Calculated properties

zinc titanium nitride in I-42d (+1.5% biaxial strain in the (001) plane) was studied in r2SCAN, where its computed smallest direct gap equals 2.825 eV.

AlBN2 in Pm was studied in RS-DDH, where its computed smallest direct gap equals 5.098 eV.

Within GW (G0W0 from r2SCAN), CdZrSeO6 in P312 (on the lattice of CdTiSeO6) is found to have a computed smallest direct gap of 4.136 eV.

Within CAM-B3LYP, ordered Cd0.75Zn0.25Se0.5Te0.5 in P3m1 is found to have a computed smallest direct gap of 3.534 eV.